When monoclinic MgIBr (space group P2₁/m) is calculated with r2SCAN+rVV10, the calculated min. direct gap is 4.25 eV and the calculated E_g (with SOC) is 4.04 eV.

We ran r2SCAN+rVV10 on hexagonal GdDyH₂I₄ (space group P6̄m2) and found that its separation of the two highest valence bands in the VBM spin channel is 0.20 eV.